Calculations on aminated m-HfO2(001) (3.8 bridging NH2, 3.8 bridging OH per nm²) with adsorbed H2O2 (coverage 0.95 per nm², intact) with r2SCAN+rVV10 (remark: the surface is metastable, as it has a lower form) yield a d_min(O_ads-Hf_surf) of 2.42 angstrom, a shortest hydrogen bond (O-H···O), adsorbate H to acceptor of 1.67 angstrom, a largest O-H bond length change upon adsorption of 0.036 angstrom and a largest change in O-O bond length on adsorption of 0.016 angstrom.